Computed values

Crystal  Space group  Case  Functional  Calculated gap between filled and empty levels [eV]  Net spin moment of the cell [μB]  Largest spin moment on one atom [μB]
ordered In₀.₅Al₀.₅N  #8  neutral missing In atom, under +1% of biaxial strain in the (10-10) plane (on the ordered crystal's own axes), 32-atom cell  HSE06@PBE  0.887  3  0.232